compound & space group & method & electron DOS mass m$_{de}$ [m_e] & effective DOS N$_c$ (T = 300 K) [cm^-3] & separation between the lowest conduction band and the next one of the same spin [eV] & hole effective mass m$_h$* [m_e] & hole DOS effective mass [m_e] & effective valence band density of states (300 K) [cm^-3] \\
\hline
VOF & P21/c & r2SCAN+U & 16 & 1.6e+21 & 0.06 & 13 & 20 & 2.2e+21 \\